rhombohedral AlZn3Na2 in R-3m by r2SCAN meta-GGA => mass density 4.00 g/cc, E_compound − E_competing phases 27 meV/atom, atomization energy per atom 1.73 eV atom⁻¹, electronic density of states at the Fermi level N(E_F) 0.30 per eV per atom
tetragonal Os5Y2P2 in P4/mmm by r2SCAN meta-GGA => mass density 13.59 g/cc, E_compound − E_competing phases 536 meV/atom, atomization energy per atom 6.48 eV atom⁻¹, electronic density of states at the Fermi level N(E_F) 0.79 per eV per atom
La4Bi3 in I-43d by r2SCAN+rVV10 => mass density 8.18 g/cc, E_compound − E_competing phases 18 meV/atom, atomization energy per atom 4.62 eV atom⁻¹, electronic density of states at the Fermi level N(E_F) 0.67 per eV per atom
CdGaPS in R3m by r2SCAN meta-GGA => mass density 4.53 g/cc, E_compound − E_competing phases 39 meV/atom, atomization energy per atom 3.19 eV atom⁻¹
tetragonal Tl2GeTe5 in P4/mbm by r2SCAN+rVV10 => mass density 7.19 g/cc, E_compound − E_competing phases -3 meV/atom, atomization energy per atom 2.85 eV atom⁻¹ [lab value: density 7.34 g/cm³ (tetragonal, X-ray density)]
monoclinic PdTlF6 in C2/c by r2SCAN+rVV10 => mass density 6.41 g/cc, atomization energy per atom 3.24 eV atom⁻¹
β-barium hexafluorozirconate by r2SCAN+rVV10 => mass density 4.86 g/cc, E_compound − E_competing phases 16 meV/atom, atomization energy per atom 5.90 eV atom⁻¹
monoclinic Ga4MnO8 in C2/m by r2SCAN meta-GGA => mass density 5.44 g/cc, E_compound − E_competing phases 8 meV/atom, atomization energy per atom 4.93 eV atom⁻¹
monoclinic V2Ce5O12 in C2/m by r2SCAN+U => mass density 6.30 g/cc, E_compound − E_competing phases 15 meV/atom, electronic density of states at the Fermi level N(E_F) 0.99 per eV per atom
Zr3Te2 in I4/mmm by r2SCAN meta-GGA => mass density 6.61 g/cc, E_compound − E_competing phases 30 meV/atom, atomization energy per atom 5.16 eV atom⁻¹, electronic density of states at the Fermi level N(E_F) 0.37 per eV per atom
hexagonal Al4Ru2Th3 in P-62m by r2SCAN meta-GGA => mass density 8.79 g/cc, E_compound − E_competing phases 95 meV/atom, atomization energy per atom 5.50 eV atom⁻¹, electronic density of states at the Fermi level N(E_F) 0.52 per eV per atom
tetragonal titanium(III) oxyfluoride in P4/mmm by DFT-LDA => mass density 4.48 g/cc, E_compound − E_competing phases -28 meV/atom, electronic density of states at the Fermi level N(E_F) 0.39 per eV per atom [lab value: TiOF (rutile, P42/mnm): density 4.22 g/cm³ (X-ray density, X-ray cell)]
monoclinic InPd8Te2 in C2/m by r2SCAN meta-GGA => mass density 10.75 g/cc, E_compound − E_competing phases 10 meV/atom, atomization energy per atom 3.98 eV atom⁻¹, electronic density of states at the Fermi level N(E_F) 0.37 per eV per atom
tetragonal RuBaB in P4/nmm by r2SCAN meta-GGA => mass density 5.36 g/cc, E_compound − E_competing phases -4 meV/atom, atomization energy per atom 5.15 eV atom⁻¹, electronic density of states at the Fermi level N(E_F) 0.55 per eV per atom
rhombohedral Y2AsS in R-3m by r2SCAN meta-GGA => mass density 5.16 g/cc, E_compound − E_competing phases 2 meV/atom, atomization energy per atom 5.59 eV atom⁻¹, electronic density of states at the Fermi level N(E_F) 0.30 per eV per atom
CuFeAu2O4 in P2/m by r2SCAN+U => mass density 9.88 g/cc, E_compound − E_competing phases 24 meV/atom, electronic density of states at the Fermi level N(E_F) 0.35 per eV per atom